Simulation summary

Within harmonic transition-state theory on RPBE//rev-vdW-DF2, the dissociation step Rh(CO)4(ad) → Rh(CO)3(ad) + CO(ad) on Rh(111) precovered with 4.0 × 10¹⁴ CO/cm² (lateral cell area: 1.01 nm²) (remark: a ligand is bound by another atom than usual) is found to have a lg(k_fwd/s⁻¹) at 200 °C of 13.0, a lg(k_fwd/s⁻¹) at 300 °C of 13.1 and a lg(k_fwd/s⁻¹) at 400 °C of 13.1.
the reaction Ru(cymene)* → Ru(cyclo[C(C(CH3)2)CHCHC(CH3)CHCH])* + H* on Ru(10-11) (cymene: p-cymene) was studied in harmonic transition-state theory on optB88-vdW//rev-vdW-DF2 (remark: the same calculation in rev-vdW-DF2 missed its lab check on barriers), where its lg(k_fwd/s⁻¹) at 200 °C equals 5.0, its lg(k_fwd/s⁻¹) at 300 °C equals 6.3, its lg(k_fwd/s⁻¹) at 400 °C equals 7.3 and its log10 k_b (s⁻¹ per site, unit coverages) at 300 °C equals 1.4.
Within harmonic transition-state theory on r2SCAN+rVV10//rev-vdW-DF2, the dissociation of Ir(acac)2* into Ir(acac)* and acac* on the Ir(111) surface (acac: acetylacetonate) (remark: the same calculation in rev-vdW-DF2 missed its lab check on barriers; the barrier may be too low, as DFT didn't follow the whole path; DFT didn't follow the whole path; the saddle is mainly another motion than the bond's breaking) is found to have a lg(k_fwd/s⁻¹) at 200 °C of 4.4, a lg(k_fwd/s⁻¹) at 300 °C of 6.3, a lg(k_fwd/s⁻¹) at 400 °C of 7.7 and a log10 k_b (s⁻¹ per site, unit coverages) at 300 °C of 4.4.
the reaction Mo((CH3)3CN)2Cl2* + Al(CH3)3* → Mo((CH3)3CN)2Cl* + Al(CH3)3Cl* on Mo(110) was studied in harmonic transition-state theory on optB88-vdW//rev-vdW-DF2 (remark: the same calculation in rev-vdW-DF2 missed its lab check on barriers; only an estimate, as no saddle converged), where its 200 °C forward rate constant per site at unit coverages, log10(k/s⁻¹) equals 2.4, its 300 °C forward rate constant per site at unit coverages, log10(k/s⁻¹) equals 4.2 and its 400 °C forward rate constant per site at unit coverages, log10(k/s⁻¹) equals 5.4.
Within harmonic transition-state theory on optB88-vdW//rev-vdW-DF2, Ti(CH3)Cl3* + SiH3* → Ti(CH3)Cl2* + SiH3Cl* on C54-TiSi2(111) (Si termination) (remark: the same calculation in rev-vdW-DF2 missed its lab check on barriers) is found to have a 200 °C forward rate constant per site at unit coverages, log10(k/s⁻¹) of 0.8, a 300 °C forward rate constant per site at unit coverages, log10(k/s⁻¹) of 2.9 and a 400 °C forward rate constant per site at unit coverages, log10(k/s⁻¹) of 4.4.